Calculated properties

Within r2SCAN+rVV10, initially bare tetragonal SrTiO3(001), TiO2-ended, after replacing 14.9 O per nm² by S (1.21 nm² cell) (remark: a rebuilt layer, which a real surface needn't reach) is found to have a mean Bader charge before the modification (lifted surface Ti bonded to 3 S of the added atoms) of 2.29 e, a mean Bader charge after the modification (lifted surface Ti bonded to 3 S of the added atoms) of 1.93 e, a mean length of the intact back bonds to O before the modification (lifted surface Ti bonded to 3 S of the added atoms) of 1.863 Å and a mean length of the intact back bonds to O after the modification (lifted surface Ti bonded to 3 S of the added atoms) of 1.795 Å. the reactant complex of the gas-phase abstraction Ti(CH3)2Cp2 + OH → Ti(CH2)(CH3)Cp2 + H2O (calculated as a doublet) was studied in r2SCAN-D4//ωB97X-D3(BJ) (remark: not checked against measurements), where its enthalpy at 298 K relative to the separated reactants equals -12.2 kJ/mol. Within r2SCAN + harmonic transition-state theory, S diffusing interstitially in Ni$_{2}$Al$_{3}$ (P-3m1) (stable site: S in place of Ni, Ni pushed out, fastest path inside the (001) plane, 1 bar partial pressure of S$_{2}$, dilute, no compound forming) (remark: not checked against measurements; the lowest interstitial has a host atom off its site, which may take a high barrier to reach; in the undisturbed crystal it would dissolve less, bind to vacancies more strongly and perhaps move faster; one saddle of the network is mostly a move of host atoms, with an assumed prefactor; reaching this path from the most stable site may cost more) is found to have a log10 of the permeability in atoms/(m s) (100 °C) of -3.3, a log10 of the permeability in atoms/(m s) (400 °C) of 6.1 and a log10 of the permeability in atoms/(m s) (800 °C) of 10.4. V_N near the Si$_{3}$N$_{4}$/Si(001) interface (0.3 Å deep in a-Si$_{3}$N$_{4}$, measured from interface 1) was studied in TASK (remark: one site in one model; one charge is only metastable; the defect moves or rebonds away from this site; the carrier is trapped on other atoms nearby; the same calculation in HSE06 missed its lab check), where its transition level above valence band of Si (+1/0) equals 3.98 eV. Within DFT-HSE06, a defect pair of substitutional Si on the Al site and substitutional Zr on the Al site in aluminium nitride (charge +1, spin 1/2, about C1 symmetry, nucleus: Al with 4 N at 1.87 to 1.92 Å, 2.99 Å from the atom with the most spin) is found to have a quadrupole coupling eQVzz/h of ²⁷Al of -3.91 MHz, a field-gradient asymmetry η of 0.44, a net spin on the atom (in its Voronoi cell) of 0.013 electrons, a net s spin on the atom (in its PAW sphere) of 0.003 electrons and a net d spin on the atom (in its PAW sphere) of 0.004 electrons. The band of the bend of OH bonded to Si (mixed with the Si-O stretch of O bonded to Hf and Si; one mode per cell) at the reacting site after the step O-Hf(OMe)3* → O-HfH(OMe)2* + H2C=O (earlier: Hf(OMe)4 monomer binds at O-H and loses OMe as MeOH) on α-cristobalite SiO$_{2}$(101) surface with 4.9 single silanol groups per nm² (1.6 nm² per periodic cell) was studied in r2SCAN+rVV10 (remark: not checked against measurements; the product may have lower forms), where its infrared intensity (per cell, field normal to the surface) equals 240 km/mol. Within ωB97M-V/SMD//B3LYP-D4, SiGe etching by aqueous HF$_{2}$⁻ plus NH$_{4}$⁺ (cluster Si(GeH$_{3}$)$_{3}$-GeH$_{3}$, Si-Ge bond broken) (explicit solvation by 3 extra waters, 1 molar etchant in preassociated form, direct channel, not via an adduct) (remark: this method missed its lab check) is found to have an electronic energy of the reactant complex relative to the separated reactants of -29.1 kJ/mol, an electronic energy of the first transition state relative to the separated reactants (Si-F forms, Si-Ge breaks and H transfer) of 53.9 kJ/mol, an electronic energy of the intermediate relative to the separated reactants (with the bond broken and a new group on the center) of 45.6 kJ/mol, an electronic energy of the second transition state relative to the separated reactants (H transfer) of 58.5 kJ/mol and an electronic energy of the product complex relative to the separated reactants of -58.4 kJ/mol. Within DFT-r2SCAN, a defect pair of substitutional Cl on the O site and substitutional Zr on the Al site in alpha-aluminium oxide (ground-state configuration in each charge state) (remark: the spin is unsure; the supercell may bias an open shell's anisotropy; not checked against measurements) is found to have a slope of the formation energy with tensile biaxial strain in the (001) plane (charge 0) of -672 meV/%, a slope of the formation energy with tensile strain under uniaxial stress along [100] (charge 0, minimum over orientations) of -256 meV/% and a slope of the formation energy with tensile strain under uniaxial stress along [100] (charge 0, maximum over orientations) of -213 meV/%. Within r2SCAN ΔSCF, a Ga atom (with a share of the trapped electrons; neighbours O at 1.84, 1.90 and 1.96 Å; nearest metal Ga at 2.39 Å; 1.56 Å from the defect) at an O vacancy (charge 0; the missing O was bonded to 3 Ga; nearest metals Ga at 1.5 Å, Ga at 1.6 Å, Ga at 2.8 Å, Ga at 3.1 Å and Ga at 3.7 Å) in a-GaZnO (Ga:Zn = 5:1) (remark: not checked against measurements; a learned potential made the glass) is found to have a core-level Ga 2p binding-energy shift (relative to its element's mean in the defect-free film) of -0.16 eV. An O atom (neighbours Ga at 1.91 Å (which has 4 O), In at 2.11 Å (5 O), In at 2.26 Å (6 O), In at 2.30 Å (6 O)) in a-InGaZnO (In:Ga:Zn = 10:1:1) (quenched structure 6, no defects) was studied in DFT-r2SCAN (remark: not checked against measurements; a learned potential made the glass), where its initial-state O 1s binding-energy shift (relative to its element's mean in the defect-free film) equals 0.34 eV. Within HSE06 on r2SCAN geometries, an O atom (bonded to 2 In and 2 Zn at 1.91 to 2.28 Å) in a-InZnO (In:Zn = 1:5) (quenched structure 5, no defects) (remark: such values missed their lab check; a learned potential made the glass) is found to have a quadrupole coupling C_Q of ¹⁷O of -1.64 MHz. heavily doped AlSb (F-43m) with 3.12% substitution of Sb by O ([O] = 5.4×10²⁰ cm⁻³) (neutral-dopant supercell, cell held at the pristine r2SCAN+rVV10 lattice, point symmetry 3m at the site, spin-orbit coupling omitted) was studied in LAK on r2SCAN geometries (remark: not checked against measurements), where its shift of the valence band edge on doping (aligned at the host's cores) equals -0.045 eV, its spectral weight kept by the valence band edge equals 73 %, its share of the valence band edge on O equals 0.7 %, its spin splitting of the valence band edge (minority minus majority) equals 0.029 eV, its shift of the conduction band edge on doping (aligned at the host's cores) equals 0.020 eV and its spectral weight kept by the conduction band edge equals 79 %. Within r2SCAN+rVV10 in VASP, trimethylsilyl chloride adsorbed on the bare (100) surface of NiO (molecular adsorbate, areal density 0.73 nm⁻²) (remark: not checked against measurements; no Hubbard U) is found to have an adsorption energy (negative if bound) of -0.80 eV. A pair of substitutional manganese atoms on the Cu sublattice of copper (Fm-3m) (supercell, N$_{sites}$ = 108) was studied in DFT-r2SCAN, where its Mn-Mn distance (in the most stable configuration found) equals 3.55 Å. The band of the antisymmetric Hf-O stretch of O bonded to four Hf (mixed with the Hf-O stretch of OH bonded to two Hf; one mode per cell) at the reacting site after the step O-HfCl3* + H2O → O-HfCl2(OH)* + HCl (earlier: HfCl4 binds at O-H and loses Cl as HCl) on hydroxyl-terminated monoclinic HfO$_{2}$(-111) with 2.3 terminal and 2.3 bridged OH per nm² (1.3 nm² per periodic cell) was studied in DFT-PBEsol (remark: not checked against measurements; the product may have lower forms; less sure, as it couples to atoms that were held; rough, from few k-points), where its infrared intensity (per cell, summed over both in-plane directions) equals 180 km/mol. Within LAK on r2SCAN geometries, a Zn atom (bonded to 4 O; 2.90 Å from the defect) (the lower in coupling of 2 such) at interstitial H (charge -1; as H on metal; nearest metals Zn at 1.6 Å, Zn at 1.8 Å, Ga at 2.8 Å, Zn at 2.9 Å and Zn at 2.9 Å) in a-GaZnO (Ga:Zn = 1:1) (remark: such values missed their lab check; a learned potential made the glass; usually not the lowest form at this charge) is found to have a quadrupole coupling C_Q of ⁶⁷Zn of -18.0 MHz. Within LC-ωPBE-D3(BJ)/SMD//B3LYP-D4, the aqueous cleavage of the Ge-Ge bond of GeH2-Ge on an edge of a ten-atom cage cut from germanium and capped with H, as on a (100) face (a cluster model of germanium) by water (3 further explicit waters, in pure water, direct path with no adduct) (remark: this method missed its lab check; in ωB97M-V/SMD it lies below a neighboring minimum, so is no barrier from that side) is found to have a Gibbs energy of the second transition state relative to the separated reactants (H transfer, 25 °C) of 163.6 kJ/mol. Within r2SCAN+rVV10, the band of the Si-O stretch of OH bonded to Si (mixed with the rock of CH3 bonded to Si; 2 modes per cell) at the reacting site after the step O-H* + SiMe3(NMe2) → O-SiMe3* + HNMe2 on OH-terminated 4H-SiC(0001) (one OH per surface Si atom) (1.0 nm² per periodic cell) (remark: not checked against measurements; an idealized termination; the product may have lower forms) is found to have an infrared intensity (per cell, field normal to the surface) of 79 km/mol. Within r2SCAN+rVV10, Fe 5-mer on Si(111) with a complete CH$_{3}$ termination of one CH$_{3}$ on every top Si atom (most stable 3D or vertical isomer) (remark: may include a change of the surface itself; an atom lies within the surface; the lowest form lies wholly beneath the top layer) is found to have a shortest Fe-Fe distance within the cluster of 2.22 Å, a shortest distance to a surface H atom of 1.87 Å, a net Bader charge on the cluster of 0.02 e, a net Hirshfeld spin moment on the cluster of 12.0 μB and an adhesion energy against the free cluster frozen in this shape (positive if bound) of 4.47 eV. An ordered monolayer of the sulfonic acid C10H5F17O3S (R-SO3H → RSO3* + H*, R = 1H,1H,2H,2H-perfluorodecyl, H* on a surface anion) on clean (10-10) facet of GaN (surface density 2.43 molecules per nm², 2 in each cell) was studied in rev-vdW-DF2 (remark: this kind of calculation missed its lab check; such tilts were far too large), where its mean tilt of the tails from the surface normal equals 52 degrees. Within G0W0@ωB97X-D3(BJ)//ωB97X-D3(BJ), gaseous GeMe2(tBu) (name: (tert-butyl)dimethylgermanium) (remark: not checked against measurements) is found to have a binding energy of occupied level 13 (counted from the highest, with levels of like energy grouped) of 16.2 eV, a binding energy of occupied level 14 (counted from the highest, with levels of like energy grouped) of 18.3 eV, a binding energy of occupied level 15 (counted from the highest, with levels of like energy grouped) of 22.1 eV, a binding energy of occupied level 16 (counted from the highest, with levels of like energy grouped) of 22.5 eV and a binding energy of occupied level 17 (counted from the highest, with levels of like energy grouped) of 25.2 eV. Al(CH$_{3}$O)I$_{2}$* → AlI$_{2}$* + CH$_{3}$O* on D0₂₃ ZrAl$_{3}$(110) (Al-terminated) was studied in harmonic transition-state theory on optB88-vdW//rev-vdW-DF2 (remark: the same calculation in rev-vdW-DF2 missed its lab check on barriers), where its log10 of the forward rate constant in s⁻¹ (200 °C) equals 5.0, its log10 of the forward rate constant in s⁻¹ (300 °C) equals 6.4, its log10 of the forward rate constant in s⁻¹ (400 °C) equals 7.4, its log10 of the backward rate constant in s⁻¹ (300 °C, per site at unit coverages) equals 8.8 and its log10 of the reaction probability per collision from the gas (300 °C) equals 0.0. Si(OEt)4 adsorbed on hydroxylated β-Ga2O3(010), with 5.8 terminal OH and 5.8 bridging OH per nm² (molecular adsorbate, areal density 0.73 nm⁻²) was studied in r2SCAN+rVV10, where its shortest bond from adsorbate O to surface Ga equals 2.57 Å, its shortest hydrogen bond (O-H···O, from the surface's H to the acceptor) equals 1.98 Å, its largest change in C-O bond length on adsorption equals 0.034 Å and its largest change in Si-O bond length on adsorption equals 0.025 Å. Cl on O's site next to N on O's site in monoclinic ZrO2 (P21/c) (charge +3, spin 1/2, on the O site with 3 Zr at a mean 2.09 Å and the O site with 3 Zr at a mean 2.09 Å, about C1 symmetry, nucleus: Zr with 7 O at 2.07 to 2.29 Å, 3.02 Å from the atom with the most spin) was studied in DD-PBE0 on HSE06 geometries, where its quadrupole coupling eQVzz/h of ⁹¹Zr equals -41.2 MHz and its net spin on the atom (in its Voronoi cell) equals 0.007 electrons. a single Ru adatom at an A step (with a square microfacet) of Hf(0001) was studied in transition-state theory on PBEsol (remark: the same calculation in r2SCAN+rVV10 missed its lab check on barriers), where its rate per path of hopping along the step's foot (25 °C) equals 0.0057 s⁻¹, its rate per path of hopping along the step's foot (100 °C) equals 5.4 s⁻¹, its rate per path of hopping along the step's foot (250 °C) equals 13000 s⁻¹ and its rate per path of hopping along the step's foot (400 °C) equals 990000 s⁻¹. Within LC-ωPBE-D3(BJ)/SMD//B3LYP-D4, the aqueous cleavage of the Si-O bond of Si(OH)-O at a corner of the cube Si8O12, whose other corners bear H (a cluster model of SiO2) by HF with H3O⁺ (3 further explicit waters, etchant at 1 mol/L, its parts already together, associative path) (remark: this method missed its lab check) is found to have a Gibbs energy barrier at 25 °C (largest rise from the reactants or any minimum reached first) of 77.5 kJ/mol and a log10 of the Eyring rate per bond in s⁻¹ (25 °C, 1 mol/L of preassociated etchant) of -0.8. Within DFT-HSE06, substitutional Pt on the Al site in aluminium antimonide (remark: a charge may not be stable) is found to have a lowest stable charge of -3 e. Within ωB97M-V/C-PCM//B3LYP-D4, Si–N bond cleavage in the silicon nitride cluster model Si(NHSiH$_{3}$)(OH)$_{2}$-NHSiH$_{3}$ by F⁻ with NH$_{4}$⁺ in aqueous solution (3 additional explicit water molecules, 1 M preassociated etchant, associative pathway) (remark: this method missed its lab check) is found to have a Gibbs energy of the reactant complex relative to the separated reactants (25 °C) of 18.1 kJ/mol, a Gibbs energy of the first transition state relative to the separated reactants (Si-F forms, 25 °C) of 47.8 kJ/mol, a Gibbs energy of the first intermediate relative to the separated reactants (adduct, 25 °C) of 28.2 kJ/mol, a Gibbs energy of the second transition state relative to the separated reactants (H transfer, 25 °C) of 45.1 kJ/mol, a Gibbs energy of the second intermediate relative to the separated reactants (adduct, 25 °C) of 16.6 kJ/mol and a Gibbs energy of the third transition state relative to the separated reactants (Si-N breaks, 25 °C) of 18.6 kJ/mol. Within harmonic transition-state theory on r2SCAN+rVV10//rev-vdW-DF2, the reaction Ti(cyclo[CCHCHCHCH])(Cp)* → Ti(Cp)* + cyclo[CCHCHCHCH]* on N/Ti-terminated TiN(100) (remark: the same calculation in rev-vdW-DF2 missed its lab check on barriers) is found to have a log10 of the forward rate constant in s⁻¹ (200 °C) of -3.5, a log10 of the forward rate constant in s⁻¹ (300 °C) of -0.5, a log10 of the forward rate constant in s⁻¹ (400 °C) of 1.6 and a log10 of the backward rate constant in s⁻¹ (300 °C, per site at unit coverages) of 12.2. Mo(NH$_{3}$)P(PF$_{3}$)$_{2}$ on Mo/N-terminated β-Mo$_{2}$N(001) was studied in RPBE//rev-vdW-DF2 (remark: the same calculation in rev-vdW-DF2 missed its lab check), where its formation energy (against Mo(s), HF(g), PH3(g), NH3(g) and H2(g)) equals -5.05 eV. Randomly placed C atoms on Ru sites in RuSi (Pm-3m) (6.1 per 100 lattice sites, or 12% of the Ru sites) was studied in DFT-PBEsol (remark: the lattice partly rebuilt itself on relaxing), where its density of states at the Fermi level equals 0.23 states/(eV atom). adsorbed CH$_{3}$C on the Al/Ru-terminated (110) surface of RuAl (slab cell with a surface area of 1.01 nm²) was studied in rev-vdW-DF2, where its work function (5.9 per nm²) equals 3.54 eV, its mean Bader charge per adsorbate (5.9 per nm²) equals -0.62 e, its work function (6.9 per nm²) equals 3.42 eV, its mean Bader charge per adsorbate (6.9 per nm²) equals -0.63 e, its work function (7.9 per nm²) equals 3.29 eV and its mean Bader charge per adsorbate (7.9 per nm²) equals -0.64 e.